formula	space group	system	theory	remark	highest phonon wavenumber at q = 0 (without LO–TO splitting) [cm⁻¹]
Al₃As₃In₂P₂	R3m	at 3 GPa	GGA-PBEsol	without LO-TO splitting	461